Simulation summary

## Y3BiO6 (space group R-3)
r²SCAN results
enthalpy of formation: -3.1 eV per atom

## In3AlN4 (space group Cm)
r²SCAN results
piezoelectric stress coefficient e33 maximized over crystal orientation: 1.05 C m⁻²
maximum longitudinal piezoelectric strain coefficient: 6.0 pC/N
max. shear d coefficient: 9.6 pC/N
hydrostatic d coefficient magnitude: 0.4 pC/N
maximum longitudinal piezoelectric voltage coefficient: 50.8 mV m/N
maximum k_t²: 3.5 %

## La5AgS8 (space group I-4), n-type conduction
HSE06 + spin-orbit coupling results
peak relaxation-time-normalized power factor at room temperature: 3.5 ×10¹⁰ W/(m K² s)
peak relaxation-time-normalized power factor at 600 K: 10 ×10¹⁰ W/(m K² s)
peak relaxation-time-normalized power factor at 900 K: 20 ×10¹⁰ W/(m K² s)

## copper zinc tin sulphide (Cu2ZnSnS4) (space group I-42m), n-type conduction
r2SCAN + spin-orbit coupling results
remark: The undoped crystal's own electrons and holes change the coefficient by 10 μV/K or more up to 10¹⁸ per cm³ at 600 K and up to 10¹⁹ at 900 K, and the second set's often at heavier doping and lower temperature too. Those values hang on the gap, and on giving electrons and holes the same relaxation time. r2SCAN usually makes a gap too narrow. HSE06 gives these bands a gap of 1.16 eV
thermopower S with 1e+18 carriers/cm³ at 900 K: -127 uV/K
thermopower S with 1e+19 carriers/cm³ at 900 K: -179 uV/K
thermopower S with 1e+20 carriers/cm³ at 900 K: -139 uV/K

## Sb2AsS2 (space group C2/m)
r2SCAN+rVV10 results
percentage change in lattice constant a for a volume change of 1%: 0.46
percent change in lattice parameter b per 1% change in volume: 0.08
percent change in lattice parameter c per 1% change in volume: 0.41

## Ba3AlP3 (space group Cmce)
r2SCAN and r2SCAN+rVV10 results
highest infrared-active longitudinal optical mode frequency: 410 cm⁻¹

## Li4NCl (space group R-3m), valence-band holes
r2SCAN + spin-orbit coupling results
thermopower S with 1e+18 carriers/cm³ at room temperature: 664 uV/K
thermopower S with 1e+19 carriers/cm³ at room temperature: 466 uV/K
thermopower S with 1e+20 carriers/cm³ at room temperature: 269 uV/K
thermopower S with 1e+21 carriers/cm³ at room temperature: 83 uV/K

## CdS (space group Pmmn)
r2SCAN+rVV10 results
average vibrational frequency of the cadmium atoms: 98 cm⁻¹
average vibrational frequency of the sulfur atoms: 240 cm⁻¹